Computed values

orthorhombic Fe3MoPt4 (Pmma, No. 51)
functional: r2SCAN + spin-orbit coupling
orbital moments (spins along a, Mo): -0.015 μB

monoclinic Ba6In2Ir (P21/c, No. 14)
functional: r2SCAN
field gradient Vzz (Ir): -2.96 ×10²¹ V/m²
field gradient's asymmetry (Ir): 0.75
quadrupole coupling size (Ir): 58.3 MHz
highest NQR line (Ir): 31.7 MHz

trigonal Br6KMoNa (P-31c, No. 163)
functional: r2SCAN + spin-orbit coupling
orbital moments (spins along c, Mo): -0.004 μB

rhombohedral IrNaO6Sr3 (R-3c, No. 167)
functional: r2SCAN shifted to the HSE06 gap
direct absorption at 589 nm: 5.6 per μm

orthorhombic I2OSr2 (Ibam, No. 72), free holes
functional: HSE06 + spin-orbit coupling
Seebeck coefficient at 300 K (doping 1e+18 per cm³): 492 μV/K
Seebeck coefficient at 300 K (doping 1e+19 per cm³): 299 μV/K
Seebeck coefficient at 300 K (doping 1e+20 per cm³): 143 μV/K
Seebeck coefficient at 300 K (doping 1e+21 per cm³): 78 μV/K

ZnGeAs2(101) [I-42d] grown on AgInS2(101) [I-42d], lattice match 2
functional: r2SCAN+rVV10 with HSE06 band edges
remark: this method missed its lab check
valence offset (film less substrate): 0.64 eV
conduction offset (film less substrate): 0.21 eV

orthorhombic AuInS3Sn (Cmcm, No. 63)
functional: r2SCAN + spin-orbit coupling
remark: The undoped crystal's own electrons and holes change the coefficient by 10 μV/K or more up to 10¹⁸ per cm³ at 900 K, and the second set's often at heavier doping and lower temperature too. Those values hang on the gap, and on giving electrons and holes the same relaxation time. r2SCAN usually makes a gap too narrow. HSE06 gives these bands a gap of 1.26 eV
undoped Seebeck coefficient (900 K): -9 μV/K

LaIrC (P42/mmc)
functional: r2SCAN
quadrupole coupling size (Ir): 1611 MHz
highest NQR line (Ir): 806 MHz